DFT results

crystal  space group  system  method  result
RhNaKH5  #38  -  r²SCAN  ρ 2.68 g/cc; crystal binding energy relative to isolated atoms 2.71 eV atom⁻¹
Cu2MgTiS4  P-42m  temperature: 300  Boltzmann equation in PET-MAD, on a structure that the potential relaxed and DFT didn't  average κL at 300 K (MLIP, BTE) 5.03 W m⁻¹ K⁻¹; lattice thermal conductivity along the most conductive direction at 300 K from the Boltzmann transport equation with a machine-learned potential 5.30 W m⁻¹ K⁻¹; lowest principal lattice thermal conductivity (LTC) at 300 K from a phonon BTE calculation with a machine learning potential (MLP) 4.47 W m⁻¹ K⁻¹; ratio of κL along the most conductive direction to that along the least conductive at 300 K (Boltzmann transport, ML interatomic potential) 1.19; average isotopically pure lattice thermal conductivity at 300 K (BTE, machine-learning potential) 5.07 W m⁻¹ K⁻¹; mean frequency-normalised phonon linewidth at 300 K from MLIP-based Boltzmann transport 2.7 %